Computed values

Sc2AgGa2 in P4/mbm, neutral Sc vacancy, 30-atom cell, from the pure elements
functional: DFT-PBEsol
formation enthalpy: 3.1 eV